First-principles data

According to GGA-PBEsol, Ag2PbSnS4 [C2/m] has a V/N of 20.2 Å³/atom.
According to r²SCAN+rVV10, Sb2GaP2As [Cm] (remark: doubtful: it includes the strain energy of another functional's geometry) has a formation energy of 0.07 eV/atom.